Within DFT (r2SCAN), Au_{W} in W2C (tungsten carbide) (#162) (1 in 18) is found to have a lattice constant a of 5.245 Å, a lattice parameter c of 4.773 Å, an avg. dopant–NN distance (3 neighbors) of 2.332 Å and a volumetric strain based on volume per atom of 1.258 %.